Simulation summary

Cd₅ZnSe₆ (space group #156), same cell size and shape as Cd₅ZnS₆ / GW (G0W0@r2SCAN) / theoretical band gap: 1.8 eV
Rb₂NaLiSe₂ (space group #115) / M11 / theoretical band gap: 7.3 eV
Ga₂AlAsSb₂ (space group #44), same cell size and shape as Ga₂AlPSb₂ / hybrid DFT (HSE06) / theoretical band gap: 1.3 eV
Ca₆SeS₅ (space group #189) / WC / theoretical band gap: 2.4 eV